{"compound": "ordered Sn0.5Si0.25Ge0.25O2", "space_group": "Cmmm, no. 65", "method": "rigid-ion Morse (force field)", "energy of mixing from SnGeO4 and SnSiO4 in the Cmmm structure [meV/atom]": 5.325}